HSE12 gives Ag3CuIn (Pnma) a calculated band gap of 0.00 eV.
HSE06 predicts that Hg2Zn5Cd3S2Te8 (P1) has a calculated band gap of 1.52 eV.